We ran r²SCAN on the (1 1 0) facet of Al4Co5Cr (space group P4/mmm, tetragonal) (6.0 Å thick film) and found that its magnetization M is 0.6 μB per atom.

We ran r²SCAN on the (10-11) facet of SnPd4Y2 (space group R-3m, rhombohedral) (7.7 Å thick film) and found that its calculated energy gap is 0.0 eV.

When Cs2Rb2K4Pd3PtTe8 (space group P1) is calculated with SCAN+rVV10 (remark: doubtful: it includes the strain energy of another functional's geometry), the ΔH_mix relative to CsRbK2Pt2Te4 (C2) and CsRbK2Pd2Te4 (C2) is 1.051 meV atom⁻¹.

We ran HSE on the Cd_Hg^{0} defect in HgCd2MgSe4 (space group Pmm2, orthorhombic) (32-atom supercell, referenced to the pure elements) (remark: doubtful: it includes the strain energy of another functional's geometry) and found that its E_form is -0.9 eV.

When TaZrHfTe6 (space group Cm, monoclinic) is calculated with r2SCAN+D3(BJ), the mean density of states in a window of roughly ±0.4 eV centred on EF is 0.432 states/eV per atom.

We ran PET-OMAD-S (machine-learned potential) on the (0 1 0) facet of AlGa3N2As2 (space group Cm, monoclinic) (3.5 Å thick film) and found that its specific surface energy is 0.2 J/m².

We ran BEEF-vdW on MgCuP2O7 (space group C2/c, monoclinic) (remark: doubtful: it includes the strain energy of another functional's geometry) and found that its formation enthalpy is -2.1 eV atom⁻¹.

When the V_Sr^{0} defect (next to 4 Ge, 4 Mg and 1 Si) in Mg2Sr2SiGe (space group P4mm, tetragonal) (24-atom supercell, referenced to the pure elements) is calculated with r2SCAN+SOC, the E_form is 2.7 eV.